{"compound": "uncovered (111) face of iridium", "system": "Zn atom (in CH3Zn; bonded to C, and to 3 Ir of the surface) of reacted ZnMe2 (split into CH3Zn (on Ir) and CH3 (on Ir)), coverage = 0.98/nm2", "method": "r2SCAN+rVV10", "remark": "other products may be lower", "bond length Zn-C [Å]": 1.93, "shortest bond length Zn-Ir (to the surface) [Å]": 2.59, "longest bond length Zn-Ir (to the surface) [Å]": 2.65, "height above the adsorbate-free surface's top heavy atom [Å]": 2.1}
{"compound": "bare, unpassivated amorphous InGaZnO4", "system": "Zn atom (in CH3Zn; bonded to C, and to 2 O of the surface) of reacted ZnMe2 (split into CH3Zn (on O) and CH3 (on In)), coverage = 0.86/nm2", "method": "r2SCAN+rVV10", "remark": "one small patch, and a learned potential made the glass; other products may be lower", "bond length Zn-C [Å]": 1.93, "shortest bond length Zn-O (to the surface) [Å]": 1.95, "longest bond length Zn-O (to the surface) [Å]": 2.06, "height above the adsorbate-free surface's top heavy atom [Å]": -0.4}
{"compound": "bare Rh(111)", "system": "Zn atom (in CH3Zn; bonded to C, and to 3 Rh of the surface) of reacted ZnMe2 (split into CH3Zn (on Rh) and CH3 (on Rh)), coverage 1.01 per nm²", "method": "r2SCAN+rVV10", "remark": "other products may be lower", "bond length Zn-C [Å]": 1.94, "shortest bond length Zn-Rh (to the surface) [Å]": 2.57, "longest bond length Zn-Rh (to the surface) [Å]": 2.59, "height above the adsorbate-free surface's top heavy atom [Å]": 2.1}
{"compound": "bare Si(100) in the p(2×2) buckled-dimer reconstruction", "system": "Zn atom (in CH3Zn; bonded to C, and to Si of the surface) of reacted ZnMe2 (split into CH3Zn (on Si) and CH3 (on Si)), coverage = 0.85/nm2", "method": "r2SCAN+rVV10", "remark": "other products may be lower", "bond length Zn-C [Å]": 1.92, "bond length Zn-Si (to the surface) [Å]": 2.33, "height above the adsorbate-free surface's top heavy atom [Å]": 1.9}
{"compound": "bare GaAs(110)", "system": "Zn atom (in C2H5Zn; bonded to C, and to As of the surface) of reacted ZnEt2 (split into C2H5Zn (on As) and C2H5 (on Ga)), coverage 0.74 per nm²", "method": "r2SCAN+rVV10", "remark": "other products may be lower", "bond length Zn-C [Å]": 1.95, "bond length Zn-As (to the surface) [Å]": 2.36, "height above the adsorbate-free surface's top heavy atom [Å]": 1.1}